derived from HSE06, and from the study of a defect (r2SCAN, against HSE06's band edges, with one trapped carrier's self-interaction removed) gives Si-site B (B_Si) in 8H-SiC an impurity acceptor level depth, measured from the closest band edge of 0.44 eV.
derived from HSE06, and from the study of a defect (r2SCAN+rVV10, against HSE06's band edges) gives Ir on Pt's site in Pt(CH5N)2(C5H6ON3)2·4H2O [P-1] an impurity acceptor level depth, measured from the closest band edge of 1.27 eV.